{"formula": "alpha-alumina", "sg": "R-3c", "case": "Pb replacing Al (Pb_Al), charge 0, spin 1/2, about C3 symmetry, nucleus: Al with 6 O at 1.81 to 1.99 Å, 3.17 Å from the atom with the most spin, mean of 3 alike", "xc": "DD-PBE0 on HSE06 geometries", "remark": "the isotropic part lacks core polarization", "isotropic ²⁷Al HFCC [MHz]": -5.04, "²⁷Al anisotropic hyperfine constant b (A∥ = a + 2b) [MHz]": 0.37}